DFT results

1. interstitial H near the interface of amorphous HfO2 on amorphous Al2O3, 4.5 Å into the amorphous HfO2 from interface 2, bonded to 1 O at charge +1, bonded to 2 Hf at charge -1: HSE06 hybrid DFT (remark: one site in one model; a metastable level; the H stays a proton, with its electrons on the stack's own atoms; not converged with the cell's size; this method missed its lab check) transition level above valence band of amorphous HfO2 (0/-1) 2.10 eV, transition level below conduction band of amorphous HfO2 (0/-1) 3.46 eV, transition level above valence band of amorphous Al2O3 (0/-1) 1.84 eV, transition level below conduction band of amorphous Al2O3 (0/-1) 3.60 eV
2. V_O–H complex near the a-HfO₂/a-SiO₂ interface, within non-crystalline HfO₂, 0.3 Å from interface no. 1: TASK (remark: one site in one model; the passivant doesn't stay bonded at the defect; includes a wider rearrangement of the stack; the same calculation in HSE06 missed its lab check) transition level above valence band of amorphous HfO2 (+3/+1) 2.05 eV
3. near-interface oxygen vacancy in a-HfO₂/a-InGa₃Zn₂O₈, 4.4 Å from interface 1 in a-HfO₂, coordinated by 3 Hf: HSE06 hybrid DFT (remark: one site in one model; one charge is only metastable; the defect moves or rebonds away from this site; a lower structure may be missing; this method missed its lab check) transition level above valence band of amorphous HfO2 (+2/0) 4.62 eV, transition level below conduction band of amorphous HfO2 (+2/0) 0.93 eV